C$_{10}$H$_{22}$MgN$_{4}$O$_{16}$P$_{4}$ (space group P-1, #2) by r²SCANh -> calculated bandgap 5.47 eV